Computed values

When RuO2 in Pa-3 is calculated with r2SCAN meta-GGA, the G-modulus is 159 GPa and the Young's modulus E is 399 GPa.
We ran r2SCAN meta-GGA on Sc5Pt2Sb in I4/mcm, no. 140 (treated as non-magnetic) and found that its G-modulus is 25.6 GPa and its Young's modulus E is 70.1 GPa.
When Na3LiCd2Bi2O in Immm, no. 71 is calculated with r2SCAN+rVV10, the G-modulus is 21 GPa and the Young's modulus E is 52 GPa.
When alpha-Nb2C in Pnma, no. 62 is calculated with r2SCAN meta-GGA, the G-modulus is 127 GPa and the Young's modulus E is 323 GPa.